When a (110) film of Al2NiRh (approximately 12 Å thick) is calculated with DFT-PBEsol, the density of states within about 0.2 eV of the Fermi energy is 0.515 states/eV per atom.
We ran r2SCAN+rVV10 on the (100) surface of Sc2Au2Zn3 (C2/m) (13.2 Å film) and found that its density of states within about 0.2 eV of the Fermi energy is 0.571 states/eV per atom.
When monoclinic Ag3Au2Mg2 (C2/m) is calculated with DFT (LDA), the density of states within about 0.2 eV of the Fermi energy is 0.265 states/eV per atom.
When the (001) facet of orthorhombic Au2Nb (Cmcm) (4.8 Å thick layer) is calculated with DFT (LDA), the density of states within about 0.2 eV of the Fermi energy is 0.425 states/eV per atom.
When the (110) surface of Mo2C (Pbcn) (3.7 Å film) is calculated with r2SCAN+SOC, the density of states within about 0.2 eV of the Fermi energy is 0.881 states/eV per atom.
When InSnSb (P3m1) is calculated with rMS-RPBEl, the density of states within about 0.2 eV of the Fermi energy is 0.399 states/eV per atom and the average vF is 8.678 10⁵ m/s.
We ran DFT-r2SCAN on the (010) facet of orthorhombic Pd6YZn5 (Cmmm) (6.2 Å thick layer) and found that its density of states within about 0.2 eV of the Fermi energy is 0.405 states/eV per atom.
When the (001) facet of tetragonal Np2Se5 (P4_2/nmc) (15.5 Å thick layer) is calculated with DFT-PBEsol, the density of states within about 0.2 eV of the Fermi energy is 2.294 states/eV per atom and the spin polarization P close to the Fermi level is 94.52 %.
When the (100) surface of WPtAu (P4/nmm) (5.5 Å film) is calculated with DFT-r2SCAN, the density of states within about 0.2 eV of the Fermi energy is 0.600 states/eV per atom.
When the (11-20) facet of hexagonal CuNiSiSr (P-6m2) (10.1 Å thick layer) is calculated with DFT-HSE06, the density of states within about 0.2 eV of the Fermi energy is 0.449 states/eV per atom.
We ran DFT-HSE06 on cubic GaMn2W (Fm-3m) (remark: doubtful: the run may have ended in a false, metastable or unconverged electronic or spin state) and found that its density of states within about 0.2 eV of the Fermi energy is 0.392 states/eV per atom, its spin polarization P close to the Fermi level is -99.92 % and its maximum atom-resolved spin moment is 0.875 μB.
We ran r2SCAN+SOC on the (100) facet of tetragonal CuGaPt2 (I4/mmm) (7.9 Å thick layer) and found that its density of states within about 0.2 eV of the Fermi energy is 0.410 states/eV per atom.
We ran DFT-PBEsol on the (100) facet of orthorhombic O4VW (Pmn2_1) (4.2 Å thick layer) and found that its density of states within about 0.2 eV of the Fermi energy is 0.427 states/eV per atom, its spin polarization P close to the Fermi level is -42.57 % and its maximum atom-resolved spin moment is 0.668 μB.
We ran DFT-PBEsol on a (110) film of GaY3Zn2 (approximately 8 Å thick) and found that its density of states within about 0.2 eV of the Fermi energy is 0.784 states/eV per atom.
When a (001) film of Nb8Pd (around 14 Å thick, {110} surface in the parent cubic setting) is calculated with MS-B86bl, the density of states within about 0.2 eV of the Fermi energy is 1.088 states/eV per atom.
When the (10-10) facet of trigonal Ag7Cu2 (P-3m1) (9.8 Å thick layer) is calculated with DFT-PBEsol, the density of states within about 0.2 eV of the Fermi energy is 0.266 states/eV per atom.
We ran vdW-DF-C09 on the (10-10) facet of hexagonal AlIrLu (P-62m) (17.9 Å thick layer) and found that its density of states within about 0.2 eV of the Fermi energy is 0.659 states/eV per atom.
When the (10-10) surface of RhNi2Te6 (P-31m) (5.8 Å film) is calculated with DFT-HSE06, the density of states within about 0.2 eV of the Fermi energy is 0.591 states/eV per atom.
When the (100) facet of tetragonal AgAl4Cu2 (I4mm) (4.1 Å thick layer) is calculated with DFT-r2SCAN (remark: doubtful: the cell's symmetry or starting geometry may have kept it from a lower structure), the density of states within about 0.2 eV of the Fermi energy is 0.332 states/eV per atom.
When the (100) facet of orthorhombic B4Nb3 (Immm) (4.7 Å thick layer) is calculated with DFT-PBEsol, the density of states within about 0.2 eV of the Fermi energy is 0.455 states/eV per atom.
When the (110) facet of cubic NbTaW2 (Fm-3m) (9.1 Å thick layer) is calculated with DFT-r2SCAN, the density of states within about 0.2 eV of the Fermi energy is 0.830 states/eV per atom.
When the (100) facet of orthorhombic NbSbZr (Pnma) (11.0 Å thick layer) is calculated with r2SCAN+SOC, the density of states within about 0.2 eV of the Fermi energy is 0.665 states/eV per atom.
We ran LDA (VWN) on trigonal P (P-3m1) and found that its density of states within about 0.2 eV of the Fermi energy is 0.207 states/eV per atom and its average vF is 6.840 10⁵ m/s.
When the (110) surface of V3Ag2 (I4/mmm) (8.5 Å film) is calculated with DFT-r2SCAN, the density of states within about 0.2 eV of the Fermi energy is 0.776 states/eV per atom.